Calculated properties

compound  space group  case  method  remark  result
CoSi$_2$  Fm-3m, cubic  C atom occupying a Si lattice site  r2SCAN  -  relaxation volume V$_{rel}$ calculated with a supercell of 192 lattice sites -6.9 Å^3; minimum interatomic distance between the defect atom and Co 1.90 Å; C defect-atom offset from the site center, Δr 0.51 Å; Bader charge of the C defect atom -0.94 e
InGaZnO$_4$  P2/m, monoclinic  Ag atom occupying a Ga lattice site, cation-ordered structure, lowest-energy configuration for each charge state  HSE06  not checked against measurements  Ω$_{rel}$ at q = 0 6.6 Å^3; rate of change of formation energy with (001) in-plane biaxial tensile strain at charge 0 -161 meV/%; dE_f/dε (uniaxial stress ∥ [100], tensile ε > 0, q = 0) -46 meV/%